Calculated properties

B2GP-PLYP-D3(BJ)//ωB97X-D3(BJ) predicts that the gas-phase dissociative ionization e⁻ + ZnMe(OMe) → Zn(OMe)⁺ + CH3 + 2 e⁻ (remark: not checked against measurements) has a thermodynamic energy threshold E_thr at 0 K of 11.51 eV.

transition-state theory on optB88-vdW//r²SCAN+rVV10 gives the reaction [C2H3O2]* + Hf(NO3)4 → NO3* + [C2H3O2]Hf(NO3)3 at a full inhibitor layer of acetic acid (bound by AcOH + NH2* → C2H3O2* + NH3; 4.3 per nm²) on amorphous Si3N4 surface with 4.3 NH2 nm⁻² and 4.3 NH nm⁻² (1.16 nm² surface unit cell, gas-phase pressure of 10 Pa) (remark: not checked against measurements; from a constrained structure, not a true saddle; its edge-sharing tetrahedra may be unusually reactive; one patch of a glass that a learned potential made; the slab has a lower form; with estimated vibrations) a log10 of the first-order rate constant for reaction of the adsorbed species, in s⁻¹, at 250 °C of -12.9.

CCSD(T)//ωB97X-D3(BJ) gives the gas-phase dissociative ionization e⁻ + GaMe3(OH2) → GaMe2(OH2) + CH3⁺ + 2 e⁻ (remark: not checked against measurements) a thermodynamic energy threshold E_thr at 0 K of 13.17 eV.

rev-vdW-DF2 predicts that Ti(CH3CH(CH3)O) adsorbed at the (110) face of Al3Ti with Al termination has a net charge of the adsorbed species by Bader analysis of 0.61 e, an adsorption-induced work function change at a coverage of one adsorbate per 1.4 nm² of -0.32 eV and a largest harmonic frequency of the adsorbed species of 3023 1/cm.

ωB97X-D3(BJ) gives gaseous SiHCl2I⁺ (doublet, cation of: dichloroiodosilane) a maximum Cl-Si-H angle of 116 °, a minimum bond angle θ(Cl–Si–I) of 93 °, a maximum Cl-Si-I angle of 107 ° and a θ_H-Si-I of 105 °.

ωB97M-V/C-PCM//B3LYP-D4 gives the wet-etch step in which liquid water breaks the Si-C bond of Si(OH)3-C(SiH3)3 (cluster model for SiC or SiCO) (3 additional explicit water molecules, pure water, direct pathway without an adduct) (remark: this method missed its lab check) a G(reactant complex) − G(separated reactants) at 25 °C of 5.6 kJ mol⁻¹, a Gibbs energy of the transition state relative to the separated reactants (Si-O forms, Si-C breaks and 4 H transfers, 25 °C) of 134.5 kJ/mol and a G_rel of the product complex (25 °C, reference: infinitely separated reactants) of -54.4 kJ mol⁻¹.

r2SCAN meta-GGA predicts that Ge (Fd-3m) with P on 1.56% of the Ge sites (6.8×10²⁰ cm⁻³) (periodic array of neutral dopants, at the undoped r2SCAN lattice, conduction band edge taken at L) (remark: the same calculation in HSE06 missed its lab check) has a relative SOC correction to m_opt for the undoped host with rigid bands at the same electron concentration n of 0.0 %.

scalar-relativistic ωB97M-V gives a neutral Si atom interacting with a neutral Bi atom in vacuum (pair energy minus the sum of the isolated-atom energies, lowest state found) (remark: not checked against measurements; lacks spin-orbit coupling, which matters here) an interaction energy at a separation of 1.6 Å of 10.66 eV, an interaction energy at a separation of 1.8 Å of 2.666 eV, an interaction energy at a separation of 2 Å of -0.859 eV and an interaction energy at a separation of 2.2 Å of -2.084 eV.

r2SCAN meta-GGA gives polar Pca2₁ ZrO2 containing Ca on 3.12% of cation sites together with compensating O-site vacancies on 1.56% of O sites ((111) film, -3% biaxial strain, one Zr31CaO63 SQS) (remark: not checked against measurements) an a-axis lattice constant of 5.220 angstrom, a b of 5.030 angstrom and a unit-cell edge c of 5.075 angstrom.

PBE0-D3(BJ)//ωB97X-D3(BJ) gives the gas-phase dissociative electron attachment e⁻ + Rh(NH2)(chd) → Rh(NH2)⁻ + chd (chd: 1,3-cyclohexadiene) (remark: not checked against measurements) a thermodynamic energy threshold E_thr at 0 K of 2.22 eV.

r²SCAN-D4//PBE0-D3(BJ) predicts that the gas-phase reaction Ti(C5Me5)(OMe)3 + NH3 → Ti(NH2)(OMe)3 + C5Me5H (remark: not checked against measurements; the barrier from the reactants' complex may be much higher) has an enthalpy of activation, ΔH‡, at T = 298 K for a single step, with separated reactants as the zero of enthalpy of 136.1 kJ mol⁻¹.

r²SCAN ΔSCF on HSE06 geometries predicts that an N atom (bonded to 2 Al at 1.88 to 1.90 Å and 2 Ga at 1.95 to 1.98 Å; 1.0 Å into the Al0.25Ga0.75N from the interface at the N face (000-1) of Al0.25Ga0.75N) in a stack of Al2O3 layer on the (0001) surface of Al0.25Ga0.75N (remark: atoms' shifts narrowly missed their lab check; one small model of the interface; the glass has partly ordered) has a N 1s XPS peak shift toward higher binding energy from the average position inside the Al0.25Ga0.75N of -0.10 eV.